Calculated properties

| compound | theory | total energy change from the initial state [eV] |
|---|---|---|
| Si: silicon with 1 B and 3 O added, and 1 Si removed, in charge state −1, structure 7cc999 | PBEsol | -1.13 |